Calculated properties

When the surface reaction HCHO* → HCO* + H* over Ru(0001) in the presence of 2.5 adsorbed acac groups per nm² (1.59 nm² cell, acac: acetylacetonate) is calculated with rev-vdW-DF2 (remark: this method missed its lab check on clean surfaces' barriers; any barrier to entering the layer is left out), the energy of the transition state relative to the gas-phase reactant is -0.95 eV.

We ran r2SCAN+rVV10 on initially bare GaN(10$\bar{1}$0), after replacing 1.0 N per nm² by 3 F each (0.99 nm² cell) and found that its shift of the vacuum level from the unmodified surface (against the potential deep in the slab) is 1.27 eV.

We ran DFT (PBEsol) on the band of the Si-O stretch of O bonded to Hf and Si (mixed with the Hf-O stretch of O bonded to Hf and Si; one mode per cell) at the reacting site before the step Hf-O-H* + InMe3 → Hf-O-InMe2* + CH4 (earlier: HfCl4 binds at O-H and loses Cl as HCl, then H2O replaces the grafted group's Cl with OH, releasing HCl (three times)) on Q³ α-cristobalite SiO$_2$(101) surface (4.9 SiOH nm⁻²) (1.6 nm² cell) (remark: such values missed their lab check in r2SCAN+rVV10) and found that its harmonic wavenumber is 1036 cm-1.

We ran DFT (r2SCAN) on an O atom (bonded to 3 In; 2.85 Å from the defect) at interstitial H (charge -1; as H on metal; nearest metals In at 1.9 Å, In at 2.0 Å, Zn at 2.7 Å, In at 2.9 Å and In at 3.5 Å) in amorphous indium zinc oxide with an atomic In:Zn ratio of 5:1 (remark: such values missed their lab check; a learned potential made the glass; usually not the lowest form at this charge; includes a lasting rearrangement of the glass) and found that its quadrupole coupling C_Q of ¹⁷O is 4.51 MHz and its field-gradient asymmetry η is 0.31.